Simulation summary

| crystal | case | theory | remark | initial-state ΔE$_B$(O 1s), defective minus perfect crystal, for a single atom 1.6 Å from the defect centre (lower signed value of 2 site types there) [eV] | O 1s BE shift vs. defect-free bulk in the initial-state approximation (single atom 1.6 Å from the defect centre, higher-valued of 2 environments at this distance) [eV] | O 1s E$_B$(defective) − E$_B$(pristine) in the initial-state picture for an atom 2.5 Å from the defect centre [eV] | O 1s E$_B$(defective) − E$_B$(pristine) in the initial-state picture for an atom 2.6 Å from the defect centre [eV] | O 1s E$_B$(defective) − E$_B$(pristine) in the initial-state picture for an atom 2.8 Å from the defect centre [eV] | initial-state ΔE$_B$(O 1s) w.r.t. perfect crystal (avg. of 2 atoms at r = 3.0 Å from defect center, lower-valued of 2 site types at this r) [eV] |
|---|---|---|---|---|---|---|---|---|---|
| monoclinic HfO$_2$ | lutetium–copper complex (Lu$_{\mathrm{Hf}}$–Cu$_{\mathrm{i}}$), in the q = 0 charge state | r²SCAN | such values missed their lab check | 0.24 | 0.50 | -0.24 | -0.22 | -0.18 | 0.12 |